| formula | space group | system | measured | method | remark | result |
|---|---|---|---|---|---|---|
| Ba3Au2Ge4 | C2/m | (110) surface, 8.3 Å film | - | r2SCAN+SOC | - | work function φ 3.04 eV |
| CeSn intermetallic | P63/mmc | (10-10) facet, thickness t = 11.3 Å | - | HSE06 | - | calculated Eg 0.00 eV |
| Ca2Rh3NiGa4 | P-4m2 | neutral Ga-on-Rh antisite (4-fold site), 30-atom cell | - | rev-vdW-DF2 | - | density of states N(E) averaged over approximately EF ± 0.4 eV 0.484 states/eV per atom |
| HfZrZn4 | Immm | - | - | r2SCAN+SOC | - | E_f -0.31 eV/atom |
| InCdTiCl6 (indium cadmium titanium chloride) | P312 | V_Cl⁰, pure-element reservoirs, 27-atom supercell | - | HSE06 | doubtful: it includes the strain energy of another functional's geometry | energy of formation 3.05 eV |
| InGaBP3 (010) | Cm | thickness t = 3.7 Å | - | PBEsol | - | ionization potential (IP) 5.43 eV |
| Pd7In intermetallic | Fm-3m | - | - | r2SCAN+SOC | - | density of states N(E) averaged over approximately EF ± 0.4 eV 1.130 states/eV per atom |
| CrRh2 | Cmcm | - | - | HSE06 | - | density of states N(E) averaged over approximately EF ± 0.2 eV 0.651 states/eV per atom |
| MgNi2Ga intermetallic | P4/mmm | (110) facet, thickness t = 6.2 Å | - | MACE-MPA-0 (machine-learned potential) | - | E_surf 1.12 J/m² |
| Mo3ReS4Se4 | Pmm2 | V_Se⁰ (next to 3 Mo), 24-atom supercell | - | TM | - | density of states N(E) averaged over approximately EF ± 0.4 eV 0.340 states/eV per atom |
| MgHg2ZnTe4 | R3m | - | - | PET-MAD-S 1.6 (machine-learned potential) | - | bulk modulus B 40 GPa |
| ZrCo2As2 (zirconium cobalt arsenide) | P4/nmm | (100) facet, thickness t = 7.9 Å | - | PBEsol | - | work function φ 4.45 eV |
| HfTaN (hafnium tantalum nitride) | P4/nmm | (100) facet, thickness t = 4.9 Å | - | HSE06 | - | density of states N(E) averaged over approximately EF ± 0.2 eV 0.475 states/eV per atom |
| Na4RuH6 (sodium ruthenium hydride) | R-3c | Rh_Ru, 1 out of 4 | - | SCAN | doubtful | net μ_spin per cell 0.407 μB; highest spin magnetic moment among all atomic sites 0.112 μB |
| Mn2Pt5Zn intermetallic | Pbam | (100) facet, thickness t = 8.1 Å | - | PBEsol | - | work function φ 4.74 eV |
| La4H11F | Cm | - | - | r2SCAN | - | conduction-band effective mass 0.67 m_e |
| ScPdGa4 intermetallic | P21/m | V_Pd⁰, 24-atom supercell | - | r2SCAN+SOC | - | density of states N(E) averaged over approximately EF ± 0.4 eV 0.316 states/eV per atom |
| RbTlLiMnH6 | P3m1 | - | - | PBEsol | - | total magnetic moment per atom 0.20 μB/atom |
| SrZrPd2 | P4/mmm | (110) surface, 7.2 Å film | - | HSE06 | doubtful: it includes the strain energy of another functional's geometry | E_surf 0.82 J/m² |
| LaScC (lanthanum scandium carbide) | Pmmn | (010) facet, thickness t = 18.3 Å | - | r2SCAN+SOC | - | density of states N(E) averaged over approximately EF ± 0.2 eV 0.777 states/eV per atom |
| MgCd2SSe2 (010) | Imm2 | thickness t = 12.6 Å | - | vdW-DF | doubtful: it includes the strain energy of another functional's geometry | E_surf 0.40 J/m² |
| Ag2GeTe3 | Imm2 | - | - | MS0 | - | density of states N(E) averaged over approximately EF ± 0.2 eV 0.184 states/eV per atom |
| Zr4V2C3N3 | P3m1 | Mn_V (next to 3 C and 3 N), 1 out of 6 | - | PBEsol | - | a-axis length 3.188 Å; lattice constant c 15.14 Å; average distance from the dopant site to its 6 nearest neighbors 2.211 Å; atomic volume change ΔΩ/Ω0 0.197 % |
| LiTaIrAl intermetallic | F-43m | (110) facet, thickness t = 15.1 Å | - | PBEsol | - | work function φ 3.82 eV |
| Si6C5Ge | P-4m2 | neutral Li interstitial, 48-atom cell, from the pure elements | - | PET-OMat-S (machine-learned potential) | - | energy of formation 0.60 eV |
| AcBr2I | Cmcm | - | - | r2SCAN+SOC | - | calculated Eg 3.09 eV |
| B1 indium arsenide (110) | - | thickness t = 12.0 Å | InAs (F-43m): surface energy 0.43 J/m² (single crystal, (110) face, indentation) | HSE06 | doubtful: it includes the strain energy of another functional's geometry | E_surf 0.55 J/m² |
| V5W2Cr | I4/mmm | Ni substituting for Cr, 1 in 4 | - | PBEsol | - | substitutional energy -0.28 eV |
| Nb2WVS8 (niobium tungsten vanadium sulfide) | Pmm2 | - | - | rVV10 | - | volume per atom 19.3 Å^3/atom |
| Pd3Cu3In2 intermetallic | Pmmm | Pt_Pd (site 2 of 3), 1 out of 12 | - | PBEsol | - | density of states N(E) averaged over approximately EF ± 0.4 eV 0.309 states/eV per atom |
| YSc2Ni3 intermetallic | P4/mmm | (110) facet, thickness t = 6.8 Å | - | optPBE-vdW | doubtful: it includes the strain energy of another functional's geometry | E_surf 1.32 J/m² |
| Nb2Rh9Zn intermetallic | P4/mmm | Ti_Nb, with 25% titanium | - | r2SCAN | - | a-axis length 3.840 Å; lattice constant c 11.50 Å; average distance from the dopant site to its 12 nearest neighbors 2.708 Å; atomic volume change ΔΩ/Ω0 -0.612 % |